With transition-state theory on rev-vdW-DF2//r2SCAN+rVV10 (no better than guessing on published processes), we obtain for the initial uptake of HfCl4 with no inhibitor on bare C54-TiSi₂(001) vs. a-SiO₂ (4.1 OH/nm²) (partial pressure of the precursor: 10 Pa) (remark: this method missed its lab check on sticking probabilities; first steps on ideal surfaces, not a film's selectivity; one patch of a glass that a learned potential made; the slab has a lower form; this approach missed its lab check on selectivity; uptake on TiSi2(001) may be too high) a log10 of the uptake rate on TiSi2(001) over that on SiO2 (150 °C) of 0.1, a log10 of the uptake rate on TiSi2(001) over that on SiO2 (250 °C) of 0.4 and a log10 of the uptake rate on TiSi2(001) over that on SiO2 (350 °C) of 1.0.